Calculated properties

compound & space group & case & functional & average DOS within approximately ±0.4 eV of the Fermi level [states/eV per atom] & relative energy vs. P2/m ordering [meV per atom] \\
\hline
Y4AsSb2Se & Imma & Imma order with 46% unlike pairs & PBEsol & 0.267 & -0.025 \\